According to r2SCAN+rVV10, Sb-121 Mossbauer data on CrSbSe4 (space group C2/m) has an eQV_zz(Sb) of 1.96 mm/s, an EFG Vzz (Sb) of -4.48 ×10²¹ V/m² and an EFG asymmetry parameter η at the Sb site of 0.36.
According to r2SCAN, the 121Sb Mössbauer spectrum of Sr4NiSb3O12 (space group Im-3m) has an eQV_zz(Sb) of 7.80 mm/s, an EFG Vzz (Sb) of -17.8 ×10²¹ V/m² and an EFG asymmetry parameter η at the Sb site of 0.00.
According to r2SCAN, Sb-121 Mossbauer data on Ba4MnSb3O12 (space group Im-3m) has an eQV_zz(Sb) of 8.06 mm/s, an EFG Vzz (Sb) of -18.4 ×10²¹ V/m² and an EFG asymmetry parameter η at the Sb site of 0.00.